AuCoSn₆ in #148, (112̄0) slab, 12.6 Å film by GGA-PBEsol → density of states within about 0.2 eV of the Fermi energy 0.524 states/eV per atom
As₃Y₂Zr in #139 by GGA-PBEsol → density of states within about 0.2 eV of the Fermi energy 0.286 states/eV per atom, arithmetic mean of the Voigt and Reuss shear moduli 61.64 GPa, aggregate Young's modulus Y (VRH) 152.6 GPa, elastic constant C11 172.9 GPa, elastic constant C12 91.08 GPa, elastic constant C13 24.95 GPa
NiSe in #166, 2D slab, 2 layers by r²SCAN+D3(BJ) → density of states within about 0.2 eV of the Fermi energy 0.760 states/eV per atom
InLa₃Mg₂ in #123, (101) slab, 14.8 Å film by r²SCAN+SOC → density of states within about 0.2 eV of the Fermi energy 1.027 states/eV per atom